Q: What does HSE06 on r2SCAN geometries give for a Zn atom (bonded to 4 O; 3.84 Å from the defect) at an O vacancy (charge 0; the missing O was bonded to 1 Ga and 2 Zn; nearest metals Zn at 1.6 Å, Zn at 1.6 Å, Ga at 2.4 Å, Zn at 2.7 Å and Zn at 2.8 Å) in amorphous GaZnO_x (Ga/Zn = 1/5) (remark: such values missed their lab check; a learned potential made the glass)?
A: The ⁶⁷Zn NQCC (C_Q) is 14.7 MHz.

Q: What does r2SCAN give for a Zn atom (bonded to 3 O; 3.34 Å from the defect) at interstitial H (charge +1; as a hydroxyl; nearest metals Zn at 2.4 Å, Zn at 2.4 Å, Zn at 2.6 Å, In at 2.6 Å and In at 2.9 Å) in amorphous InZnO_x (In/Zn = 1/3) (remark: such values missed their lab check; a learned potential made the glass)?
A: The ⁶⁷Zn NQCC (C_Q) is 53.3 MHz and the ηQ is 0.21.

Q: What does HSE06 on r2SCAN geometries give for a Zn atom (neighbours O at 1.94, 1.99 and 2.01 Å; H at 1.68 Å; nearest metal Zn at 2.94 Å; 1.68 Å from the defect) at an O vacancy holding two H (charge +2; as one H on metal and a hydroxyl; the missing O was bonded to 2 In and 2 Zn; nearest metals Zn at 1.9 Å, In at 2.4 Å, Zn at 2.7 Å, In at 2.7 Å and Zn at 3.1 Å) in amorphous InZnO_x (In/Zn = 1/2) (remark: such values missed their lab check; a learned potential made the glass)?
A: The ⁶⁷Zn NQCC (C_Q) is -15.9 MHz and the ηQ is 0.66.

Q: What does LAK on r2SCAN geometries give for a Zn atom (bonded to 4 O at 1.90 to 2.12 Å) in amorphous InZnO_x (In/Zn = 1/5) (defect-free, quenched sample 6) (remark: such values missed their lab check; a learned potential made the glass)?
A: The ⁶⁷Zn NQCC (C_Q) is -25.3 MHz.

Q: What does r2SCAN give for a Zn atom (neighbours O at 1.85, 1.90 and 1.95 Å; nearest metal Zn at 2.87 Å; 2.6 Å from the defect) at an O vacancy (charge +2; the missing O was bonded to 2 Ga and 2 Zn; nearest metals Zn at 2.1 Å, Ga at 2.2 Å, Ga at 2.5 Å, Zn at 2.6 Å and Zn at 3.1 Å) in amorphous GaZnO_x (Ga/Zn = 1/2) (remark: such values missed their lab check; a learned potential made the glass; includes a lasting rearrangement of the glass)?
A: The ⁶⁷Zn NQCC (C_Q) is 50.7 MHz and the ηQ is 0.65.

Q: What does HSE06 on r2SCAN geometries give for a Zn atom (bonded to 4 O; 3.98 Å from the defect) at an O vacancy holding two H (charge 0; as two H on metals; the missing O was bonded to 2 Ga and 1 Zn; nearest metals Ga at 1.7 Å, Zn at 1.8 Å, Ga at 2.1 Å, Ga at 3.0 Å and Ga at 3.3 Å) in amorphous GaZnO_x (Ga/Zn = 2/1) (remark: such values missed their lab check; a learned potential made the glass)?
A: The ⁶⁷Zn NQCC (C_Q) is 31.5 MHz.

Q: What does HSE06 on r2SCAN geometries give for a Zn atom (bonded to 4 O; to 5 O without the defect; 3.28 Å from the defect) at an O vacancy with one H 2.3 Å away (charge -1; as H on metal; the missing O was bonded to 1 Ga and 3 Zn; the metals nearest to the vacant site are Ga at 1.5 Å, Zn at 1.7 Å, Zn at 1.7 Å, Zn at 2.6 Å and In at 3.4 Å) in a-In–Ga–Zn–O with cation ratio In:Ga:Zn = 1:3:6 (remark: such values missed their lab check; a learned potential made the glass; metals trap two of the electrons, and in HSE06 such forms are almost never as stable as charge +1)?
A: The ⁶⁷Zn NQCC (C_Q) is 46.2 MHz.

Q: What does HSE06 on r2SCAN geometries give for a Zn atom (bonded to 4 O; 1.87 Å from the defect) at an O vacancy (charge +2; the missing O was bonded to 1 In, 1 Ga and 2 Zn; nearest metals Zn at 1.9 Å, Ga at 2.0 Å, Zn at 2.4 Å, In at 2.5 Å and Ga at 3.2 Å) in amorphous InGaZnO4 (remark: such values missed their lab check; a learned potential made the glass)?
A: The ⁶⁷Zn NQCC (C_Q) is 20.9 MHz.

Task: estimate the r2SCAN result for a Zn atom (bonded to 4 O; 3.42 Å from the defect) at an O vacancy holding two H (charge 0; as two H on metals; the missing O was bonded to 1 Ga and 2 Zn; nearest metals Ga at 1.8 Å, Zn at 2.0 Å, Zn at 2.1 Å, Zn at 2.8 Å and Zn at 3.7 Å) in amorphous GaZnO_x (Ga/Zn = 1/1) (remark: such values missed their lab check; a learned potential made the glass).
Answer: ⁶⁷Zn NQCC (C_Q) -12.2 MHz and ηQ 0.48

Q: What does r2SCAN with semicore states give for a Zn atom (bonded to 4 O at 1.89 to 2.03 Å) in a-In–Ga–Zn–O with cation ratio In:Ga:Zn = 2:1:3 (defect-free, quenched sample 5) (remark: such values missed their lab check; a learned potential made the glass)?
A: The ⁶⁷Zn NQCC (C_Q) is -24.7 MHz.